Computed values

The initial uptake of tricarbonyl(trimethylenemethane)ruthenium after the inhibitor (dimethylamino)trimethylsilane (100 Pa; a layer with a one-molecule gap in each cell wherever it stays) on clean Ru(0001) vs. β-Si3N4(0001) (6.0 OH/nm², 6.0 NH/nm²) (precursor gas at 10 Pa) was studied in transition-state theory on optB88-vdW//r²SCAN+rVV10 (no better than guessing on published processes) (remark: r2SCAN+rVV10 missed its lab check on sticking probabilities; first steps on ideal surfaces, not a film's selectivity; the slab has a lower form; this approach missed its lab check on selectivity; uptake on Ru(0001) may be too high; uptake on hydroxylated Si3N4 is rough), where its log10 of the uptake rate on Ru(0001) over that on hydroxylated Si3N4 (150 °C) equals 11.2.